Computed values

Formula & Case & Functional & Remark & ΔE$_{ads}$ (negative means binding) [eV] \\
\hline
2,2,6,6-tetramethyl-3,5-heptanedione (enol) adsorbed on α-cristobalite SiO2(101) with 2.4 OSiMe3 and 2.4 OH per nm² & molecularly adsorbed at 0.61 per nm² & r2SCAN+rVV10 & not checked against measurements; one of several forms of this termination & -0.79 \\